transition state of the gas-phase ligand exchange NbBr5 + Al(N(CH3)2)3 → Nb(N(CH3)2)Br4 + Al(N(CH3)2)2Br, step 2 of the 2-step path with 2S+1 = 1; ωB97X-D3(BJ); separation of the aluminum and bromine atoms between which the reaction forms a bond 2.38 Å; Al-Br Mayer bond order (bond formed by the reaction) 0.63